{"compound": "(101) surface of α-cristobalite SiO2 with 4.9 Q³ silanols/nm²", "system": "band of the O-H stretch of hydrogen-bonded OH bonded to Si (the lower in wavenumber of 2 such; one mode per cell) at the reacting site after the step Hf-O-H* + ZnEt2 → Hf-O-ZnEt* + C2H6 (earlier: HfCl4 binds at O-H and loses Cl as HCl, then H2O replaces the grafted group's Cl with OH, releasing HCl (three times)), cell area 1.6 nm²", "method": "PBEsol", "remark": "such values missed their lab check in r2SCAN+rVV10; another conformer than in r2SCAN+rVV10; the product may have lower forms", "harmonic wavenumber [cm-1]": 2789}